DFT results

4H-SiC (P63mc), Y on C's site, 4H polytype, quasi-cubic (k) C site, charge +2, 1 unpaired electron, Y relaxed off the site / r2SCAN / d(Y–Si) for the nearest Si atom among the neighbours of Y and of its original site: 2.36 Å / Y–Si stretching force constant for the nearest Si among the neighbors of Y and of its initial site: 14.7 eV/Å² / 2nd shortest Y–Si distance, counting neighbors of Y and of its unrelaxed position: 2.37 Å / Y–Si bond-stretching force constant k (2nd closest Si among the neighbours of Y and of its original site): 17.6 eV/Å² / d(Y–C) for the 2 closest C neighboring Y or its starting site: 2.46 Å / Y–C bond-stretching force constant k (2 closest C among the neighbours of Y and of its original site): 5.3 eV/Å²